Calculated properties

[r2SCAN] amorphous In-Ga-Zn oxide (In:Ga:Zn = 3:2:1), O atom (bonded to 2 In, 1 Ga and 1 Zn; to 2 In and 1 Ga without the defect; 3.47 Å from the defect) at an O vacancy holding two H (charge +2; as one H on metal and a hydroxyl; the missing O was bonded to 2 In, 1 Ga and 1 Zn; nearest metals Zn at 1.8 Å, Ga at 1.9 Å, In at 2.8 Å, In at 2.8 Å and In at 3.2 Å) (remark: not checked against measurements; a learned potential made the glass; without the cell's charged background, about 0.2 eV higher per unit of positive charge; with the core hole its sign may differ): initial-state O 1s core-level shift (CLS) from the mean O binding energy in the defect-free film = 0.51 eV, ΔEB(O 1s, initial state) with respect to the same site in the defect-free cell = 0.15 eV
[r²SCAN ΔSCF on r²SCAN+rVV10 geometries] amorphous SiO2 with 4.1 OH groups/nm², C atom (in C6H16N2Zr; bonded to 3 H and C; one of 2 alike) of the adsorbed product of the step O-H* + O-Zr(NEtMe)3* → (O)2Zr(NEtMe)2* + HNEtMe (earlier: Zr(NEtMe)4 binds at O-H and loses NEtMe as HNEtMe), coverage 0.69 × 10¹⁴ cm⁻² (remark: its lab check passed, but had no case like this; one small patch, and a learned potential made the glass; the surface is metastable, as it has a lower form; the product may have lower forms): C 1s BE (vs. E_vac of the adsorbate-free surface, one-point calibration to experiment) = 290.04 eV
[r2SCAN] orthorhombic Pca2_1 ZrO2 with La and Sc on 3.12% and 3.12% of the cation sites and compensating V_O on 1.56% of the O sites, zero stress, single Zr30LaScO63 SQS, homogeneous polarization switching via Pbcm, O ions crossing the cation planes (remark: the same calculation in r2SCAN+rVV10 missed its lab check; real films switch at far lower fields): intrinsic Ec from the steepest slope of the path (forward) = 14.8 MV/cm, backward intrinsic coercive field (maximum-slope estimate from the switching path) = 14.8 MV/cm
[HSE06 on r²SCAN+rVV10 geometries] bilayer Ga2Te3 in the α-In2Se3 structure with oppositely polarized layers (octahedral sides inward, AbBcA BaCcB stacking), stacking order: bottom → top, anions: uppercase (remark: not checked against measurements; a layer's own planes slip at some shifts, so it may keep its form only by symmetry): ΔV (electrostatic potential averaged over atomic sites, top layer − bottom layer) = 59.4 mV
[HISS] an O vacancy in amorphous In-Ga oxide (In:Ga = 1:2), Fermi level at the conduction band minimum, against ½O2 (remark: a learned potential made the glass; not checked against measurements): inter-sample standard deviation of the lowest formation energy plus the long-range migration barrier, charge state +2 = 0.24 eV
[RPBE//r²SCAN+rVV10] Ta(110) clean surface, reaction SiH2Cl* → SiH2* + Cl* (further dissociation; following SiH2Cl2 → SiH2Cl* + Cl*; the grafted Si is bonded to three Ta of the surface), 1.23 nm² surface cell (remark: not checked against measurements; its electronic state is in doubt): Ea = 0.51 eV
[r²SCAN-D4/SMD//B3LYP-D4 with no outer waters] aqueous conversion of [Mn(C2H6O7P2)(H2O)4]⁺ (octahedral, quintet, ligand bound by 2 phosphoryl O, protonated at alcohol O and phosphoryl O ×2) to [Mn(C2H7O7P2)(OH)(H2O)3]⁺ (octahedral, quintet, ligand bound by 2 phosphoryl O, protonated at alcohol O and phosphoryl O ×3), balanced by liquid water; ligand, in any protonation state: 1-hydroxyethane-1,1-diphosphonate (remark: not checked against measurements): standard Gibbs free energy change at 25 °C = 3.7 kJ/mol
[r2SCAN] amorphous In-Ga oxide (In:Ga = 1:5), O atom (bonded to 1 In and 3 Ga; 3.60 Å from the defect) at an O vacancy (charge +2; the missing O was bonded to 1 In and 2 Ga; nearest metals Ga at 2.2 Å, Ga at 2.4 Å, Ga at 2.8 Å, Ga at 2.8 Å and In at 2.9 Å) (remark: such values missed their lab check; a learned potential made the glass): oxygen-17 quadrupolar coupling C_Q = -1.78 MHz, quadrupolar asymmetry = 0.22
[r²SCAN+rVV10] antipolar Pbca-HfO2 with 6.25% of the host cations replaced by magnesium and 6.25% by tungsten, zero stress, one Hf28Mg2W2O64 special quasirandom structure (SQS): volume per cation = 32.54 Å³
[TASK] near-interface oxygen interstitial in SiO2/4H-SiC(1-100), d = 0.1 Å into a-SiO2 (interface 2), coordination 1 C + 2 Si for charge +2 and 2 Si for charge -2 (remark: one site in one model; one charge is only metastable; the same calculation in HSE06 missed its lab check): ε(+2/+1) − E_VBM, 4H-SiC = -0.03 eV
[r2SCAN] amorphous In-Zn-O with In:Zn = 1:2, In atom (bonded to 5 O; to 6 O without the defect; 3.16 Å from the defect) at interstitial H (charge -1; as a hydroxyl; nearest metals Zn at 2.5 Å, Zn at 2.6 Å, Zn at 2.7 Å, Zn at 2.8 Å and Zn at 2.9 Å) (remark: such values missed their lab check, which had only other elements; a learned potential made the glass; it may ionize in a larger cell; metals trap two of the electrons, and in HSE06 such forms are almost never as stable as charge +1; includes a lasting rearrangement of the glass): QCC C_Q for In-115 = -201 MHz, quadrupolar asymmetry = 0.44
[r²SCAN+rVV10 on rev-vdW-DF2 geometries] bare tetragonal SrTiO3(001), TiO2-ended, ordered monolayer of the phosphonic acid C10H6F17O3P (R-PO(OH)2 → RPO3H* + H*, R = 1H,1H,2H,2H-perfluorodecyl, H* on a surface anion), surface density 3.3 molecules per nm², 1 in each cell (remark: not checked against measurements): average reaction energy per adsorbate (uncoated surface and gas as reference, negative = favourable) = -4.22 eV